Computed values

Calculations on the reaction C8H17S* + H2O → OctSH + OH* at a full inhibitor layer of 1-octanethiol (bound by OctSH → C8H17S* + ½ H2; 6.1 per nm²) on pristine W(110) (slab cell with a surface area of 1.48 nm²) with optB88-vdW//r2SCAN+rVV10 (remark: r2SCAN+rVV10 missed its lab check on layers' densities and losses; a higher saddle may lie on the way; other bonds change too) yield a largest barrier from a minimum on the path itself of 0.71 eV.
Calculations on the reaction C8H11O2Si* + H* → C6H6 + C2H6O2Si* at a full inhibitor layer of trimethoxy(phenyl)silane (bound by SiPh(OMe)3 + H* → SiC8H11O2* + CH4O; 2.5 per nm²) on amorphous HfO2 with 6.7 OH per nm² (1.19 nm² cell) with transition-state theory on r2SCAN+rVV10 (remark: this method missed its lab check on layers' densities and losses; one patch of a glass that a learned potential made; other bonds change too; the loss may only thin the layer; with estimated vibrations) yield a log10(r$_{net}$ / s⁻¹) per site at 150 °C, competing reactions neglected of -6.8, a log10(r$_{net}$ / s⁻¹) per site at 250 °C, competing reactions neglected of -3.0, a log10(r$_{net}$ / s⁻¹) per site at 350 °C, competing reactions neglected of -0.4 and a log10(r$_{net}$ / s⁻¹) per site at 450 °C, competing reactions neglected of 1.5.
Calculations on the reaction MoCl5 → MoCl4* + Cl* at a full inhibitor layer of ethanethiol (bound by EtSH → C2H5S* + ½ H2; 5.0 per nm²), less one molecule per cell, on bare TiN(100) (1.78 nm² cell, gas at 10 Pa) with transition-state theory on r2SCAN+rVV10 (remark: not checked against measurements; from a constrained structure, not a true saddle; with estimated vibrations) yield an Arrhenius activation energy for reaction from the adsorbed state (400 °C) of 0.77 eV, a log10(A / s⁻¹) for the reaction from the adsorbed state at 400 °C of 13.2, a log10 of the forward rate constant from the adsorbed state (s⁻¹) at 400 °C of 7.5, a log10 k$_r$ (reverse reaction, k$_r$ in s⁻¹) at 400 °C of 9.3 and a log10 of the forward turnover frequency in s⁻¹ at 400 °C, neglecting the reverse reaction of 4.1.
With transition-state theory on ωB97M-V//r2SCAN+rVV10, we obtain for the reaction [C4H10O2Si]H* + Ru(EtCp)2 → [C4H10O2Si]Ru(EtCp)* + EtCpH (Ru(EtCp)2 = bis(ethylcyclopentadienyl)ruthenium) at a full inhibitor layer of butyltrihydroxysilane (bound by Si(nBu)(OH)3 + H* → SiC4H11O2* + H2O; 2.8 per nm²) on amorphous SiO$_2$ film surface with an areal OH density of 4.1/nm² (1.45 nm² surface unit cell, gas-phase pressure of 10 Pa) (remark: not checked against measurements; one patch of a glass that a learned potential made; the slab has a lower form; with estimated vibrations) a lg(k$_{des}$/s⁻¹) for gaseous product desorption, T = 250 °C of 7.6.
With rev-vdW-DF2//r2SCAN+rVV10, we obtain for tetrakis(dimethylamido)hafnium adsorbed on a full inhibitor layer of 1,3-diisopropylimidazol-2-ylidene (bound by IiPr → C9H15N2* + ½ H2; 1.9 per nm²), less one molecule per cell, on pristine Ru(0001) (slab cell with a surface area of 1.57 nm²) (remark: not checked against measurements; it binds more strongly between the inhibitors) a molecular adsorption energy (negative if bound) of -0.97 eV.
With RPBE//r2SCAN+rVV10, we obtain for the reaction MoO2Cl2 → MoO2Cl* + Cl* on pristine Cu(110) (slab cell with a surface area of 1.08 nm²) (remark: not checked against measurements; a structure isn't fully relaxed) an annealed-surface reaction energy, separated reactants to adsorbed products of -0.63 eV.